Simulation summary

According to r²SCAN+rVV10, the (110) surface of TiNi2Al [Fm-3m] (6.2 Å film) has a density of states within about 0.2 eV of the Fermi level of 0.551 states/eV per atom.
At the PBEsol level, a (10-10) thin film of AlYMg (roughly 9 Å in thickness, outermost Y sites occupied by Sc) shows a density of states within about 0.2 eV of the Fermi level of 1.143 states/eV per atom.
According to PBEsol, a (11-20)-oriented AuTa₄C₂As surface [P-6m2] (8.1 Å thick layer) has a density of states within about 0.2 eV of the Fermi level of 0.625 states/eV per atom.
According to vdW-DF-cx, the (110) surface of ScAgZn2 [Fm-3m] (18.0 Å film) has a density of states within about 0.2 eV of the Fermi level of 0.412 states/eV per atom.
At the HSE06 level, the (001) surface of PdAu2Sn2 [C2/c] (13.1 Å film) shows a density of states within about 0.2 eV of the Fermi level of 0.343 states/eV per atom.
According to r2SCAN, a (100)-oriented Cu₃NiCo₃ surface [I4mm] (5.0 Å thick layer) has a density of states within about 0.2 eV of the Fermi level of 0.685 states/eV per atom, a spin polarisation near the Fermi level of -50.26 % and a largest spin moment on one atom of 2.080 μB.
According to r2SCAN, a (110)-oriented MoV surface [Fd-3m] (4.3 Å thick layer) has a density of states within about 0.2 eV of the Fermi level of 1.464 states/eV per atom.
According to HSE06, a (0001) thin film of Zn₂Co₃Ge₂ (around 13 Å in thickness, indices relative to the ordered structure's axes, outermost Zn exchanged for Hg) has a density of states within about 0.2 eV of the Fermi level of 0.377 states/eV per atom.
At the HSE06 level, AlRhRuNb [P4mm] shows a density of states within about 0.2 eV of the Fermi level of 0.456 states/eV per atom and a mean Fermi velocity of 5.001 10⁵ m/s.
At the r2SCAN level, a (10-10) thin film of SnTi₆Sb₂ (around 12 Å in thickness, indices relative to the ordered structure's axes, outermost Ti exchanged for Ta) shows a density of states within about 0.2 eV of the Fermi level of 0.781 states/eV per atom.
According to r²SCAN+D3(BJ)-ATM, the (100) surface of SrRu2SiP [I4mm] (8.2 Å film) has a density of states within about 0.2 eV of the Fermi level of 0.532 states/eV per atom.
According to vdW-DF3-opt1, a (0001)-oriented CdSb₂ surface [P-3m1] (21.9 Å thick layer) has a density of states within about 0.2 eV of the Fermi level of 0.600 states/eV per atom.
At the r2SCAN level, the (110) surface of IrRh2Pt [P4/mmm] (5.7 Å film) shows a density of states within about 0.2 eV of the Fermi level of 1.380 states/eV per atom.
At the r2SCAN level, the (11-20) surface of CoAg3Cu2 [P3m1] (6.8 Å film) shows a density of states within about 0.2 eV of the Fermi level of 0.379 states/eV per atom and a largest spin moment on one atom of 2.070 μB.
At the r²SCAN+SOC level, the (001) surface of ZrTiGe [I4/mmm] (22.3 Å film) shows a density of states within about 0.2 eV of the Fermi level of 0.999 states/eV per atom.
At the r2SCAN level, MoNaF₆ [Fm-3m] shows a density of states within about 0.2 eV of the Fermi level of 0.980 states/eV per atom, a spin polarisation near the Fermi level of 100 % and a largest spin moment on one atom of 0.645 μB.
According to HISS, a (110) thin film of In₅AgMg₄ (roughly 9 angstroms thick) (remark: doubtful) has a density of states within about 0.2 eV of the Fermi level of 0.421 states/eV per atom.
At the r2SCAN level, a (100)-oriented Ir₈Mo surface [I4/mmm] (12.2 Å thick layer) shows a density of states within about 0.2 eV of the Fermi level of 0.960 states/eV per atom.
According to r2SCAN, ScGeSe₃ [Cmc2₁] has a density of states within about 0.2 eV of the Fermi level of 0.233 states/eV per atom.
At the LDA level, a (110)-oriented GaZn₄Zr₅ surface [P4/mmm] (4.4 Å thick layer) shows a density of states within about 0.2 eV of the Fermi level of 1.298 states/eV per atom.
At the PBEsol level, a (010)-oriented ZnCa₃ surface [Pnma] (9.9 Å thick layer) shows a density of states within about 0.2 eV of the Fermi level of 1.149 states/eV per atom.
According to HSE06, a (11-20)-oriented GaCuZr surface [P-6m2] (8.3 Å thick layer) (remark: doubtful: the cells may differ in a second way, such as a distortion that only some of them made, so their differences needn't come from the stated change) has a density of states within about 0.2 eV of the Fermi level of 0.634 states/eV per atom.
According to HISS, a (101)-oriented ordered Ta₀.₁Nb₀.₉ surface [P4/mmm] (9.6 Å thick layer) has a density of states within about 0.2 eV of the Fermi level of 0.822 states/eV per atom.
At the r2SCAN level, a (10-10) thin film of Ga₂MnMg₆ (around 14 Å in thickness, indices relative to the ordered structure's axes, outermost Ga exchanged for In) shows a density of states within about 0.2 eV of the Fermi level of 0.510 states/eV per atom, a spin polarisation near the Fermi level of -24.99 % and a largest spin moment on one atom of 3.891 μB.